Simulation summary

formula; system; theory; remark; result
reaction Al(N(CH3)2)(EtCp)* → Al(EtCp)* + N(CH3)2* on Al/Ir-terminated IrAl(110); -; RPBE//rev-vdW-DF2; the barrier may be far too high, as the path may not begin at the reactant's lowest pose; activation barrier from the adsorbed reactant 0.86 eV
SiHCl adsorbed on Ni/Si-terminated NiSi(111); -; r²SCAN+rVV10//rev-vdW-DF2; the same calculation in rev-vdW-DF2 missed its lab check; formation energy (against SiH4(g), HCl(g) and H2(g)) -1.75 eV
MoCl5 adsorbed on dehydrated a-SiO2 with strained, exposed Si sites and a free OH density of 1.4 nm⁻²; intact molecule, surface coverage 0.69 nm^-2; rev-vdW-DF2//r²SCAN+rVV10; "the same calculation in r2SCAN+rVV10 missed its lab check; one small patch, and a learned potential made the glass; the surface is metastable, as it has a lower form; at best metastable, as a reacted form is lower in r2SCAN+rVV10"; adsorption energy (negative if bound) -0.77 eV
interstitial oxygen in amorphous indium gallium zinc oxide (In:Ga:Zn = 5:1:3); at a site where it rests at charge 0 as a peroxide ion, with O bonded to Zn at 2.02 Å, Zn at 2.03 Å, In at 2.40 Å, and O bonded to In at 2.13 Å, In at 2.14 Å, Fermi level at the conduction band minimum, against ½O2; DFT (r2SCAN); "a learned potential made the glass; not checked against measurements, and a related check on crystals missed; one site in one model; includes a lasting rearrangement of the glass"; formation energy (charge -2) -0.37 eV
amorphous HfO2 with 6.7 OH/nm²; "reaction [C4H9S]* + Hf(NMe2)4 → NMe2* + [C4H9S]Hf(NMe2)3 (Hf(NMe2)4 = tetrakis(dimethylamido)hafnium) at a full inhibitor layer of butanethiol (bound by BuSH + OH* → C4H9S* + H2O; 3.3 per nm²), less one molecule per cell,, A = 1.19 nm² per cell"; rev-vdW-DF2//r²SCAN+rVV10; "not checked against measurements; in the adsorbed product the ligand only bridges to the surface; one patch of a glass that a learned potential made"; reaction energy (from the separated reactants to the adsorbed products) -0.87 eV
a-InGaZnO4 obtained at a quenching rate of 3 K ps⁻¹; "Ga atom (neighbours O at 1.82, 1.83 and 1.89 Å; H at 1.63 Å; nearest metal Ga at 3.11 Å; 1.63 Å from the defect) at an O vacancy holding one H (charge +1; as H on metal; the missing O was bonded to 1 Ga and 3 Zn; nearest metals Ga at 1.8 Å, Zn at 1.9 Å, Zn at 2.9 Å, Zn at 3.1 Å and Ga at 3.3 Å)"; DFT (r2SCAN); "not checked against measurements; a learned potential made the glass; includes a lasting rearrangement of the glass; without the cell's charged background, about 0.2 eV higher per unit of positive charge; with the core hole its sign may differ"; "initial-state Ga 1s binding-energy shift (relative to its element's mean in the defect-free film) 0.06 eV; initial-state Ga 1s binding-energy shift (relative to the same atom without the defect) 0.32 eV"
a-Si3N4 slab terminated by NH2 (4.3 nm⁻²) and NH (4.3 nm⁻²); reaction NH2* + BuNH2 → C4H10N* + NH3 (BuNH2 = butylamine), A = 1.16 nm², P = 10 Pa; transition-state theory on optB88-vdW//r²SCAN+rVV10; "r2SCAN+rVV10 missed its lab check on sticking probabilities; a higher saddle may lie on the way; its edge-sharing tetrahedra may be unusually reactive; one patch of a glass that a learned potential made; the slab has a lower form; with estimated vibrations"; log10 of the rate constant of the reaction from the adsorbed state in s⁻¹ (250 °C) -3.0
initially bare Ge(100), with buckled dimers (p(2×2)), after adsorbing 1.6 HF per nm²; removal of one surface atom as GeF(g), 1.28 nm² cell; r²SCAN+rVV10; "not checked against measurements; an upper bound"; removal energy (at the easiest site found, with any ligands taken from the surface) 4.83 eV
TiBr4_ads → TiBr3_ads + Br_ads on silicon-terminated TiSi2(111) with the C54 structure; -; optB88-vdW//rev-vdW-DF2; this method puts whole depositions too far uphill; reaction energy (each species adsorbed separately) -0.14 eV
clean Ru(0001); "reaction Ru(tmm)(CO)3 → Ru(tmm)(CO)2* + CO* (Ru(tmm)(CO)3 = tricarbonyl(trimethylenemethane)ruthenium) at a full inhibitor layer of bis(dimethylamino)dimethylsilane (bound by SiMe2(NMe2)2 → SiC6H17N2* + ½ H2; 1.9 per nm²), less one molecule per cell,, A = 1.57 nm², P = 10 Pa"; transition-state theory on rev-vdW-DF2//r²SCAN+rVV10; "not checked against measurements; from a constrained structure, not a true saddle; the product can fall back, so it assumes a further step that takes 1 s; with estimated vibrations"; "log10 of the net rate per site in s⁻¹, ignoring competing reactions (150 °C) 1.9; log10 of the net rate per site in s⁻¹, ignoring competing reactions (250 °C) 1.5; log10 of the net rate per site in s⁻¹, ignoring competing reactions (350 °C) 1.3"
reaction CrOBr3(g) + e⁻ → CrOBr2(g) + Br⁻(g); -; CCSD(T)//ωB97X-D3(BJ); "not checked against measurements; some of this molecule's thresholds have a large triples correction; spin-contaminated"; thermochemical threshold energy at 0 K -1.44 eV
CHOH(ads) → CH(ads) + OH(ads) on γ-TiAl(110) with Al termination; -; optB88-vdW//rev-vdW-DF2; the same calculation in rev-vdW-DF2 missed its lab check; activation barrier from the adsorbed reactant 0.00 eV